Calculated properties

According to PBEsol, InAl5N6 [P3m1] (-3% biaxial strain in the (0001) plane, other dimensions held) has a calculated direct band gap of 1.286 eV.
At the PBEsol level, Fr3HF2 [P-3m1, #164] shows a volume per atom of 29 Å³/atom.